Calculated properties

With HSE06-D3(BJ)//r2SCAN+rVV10, we obtain for the etch step (*O)SiF3 + HCl(g) + NH3(g) → *OH + NH3(g) + SiClF3(g) (HCl breaking the last Si-O back bond, with NH3 as the proton's relay; once the site has reacted with 1 HF) on hydroxylated (0001) surface of α-quartz SiO2 with 9.7 geminal Si-OH groups per nm² (simulation box with 1.44 nm² in-plane area) (remark: r2SCAN+rVV10 missed its lab check on barriers; a barrierless path may exist; a higher saddle may lie on the way; the saddle covers only a later part of the step) a barrier height relative to the separated reactants of 0.29 eV.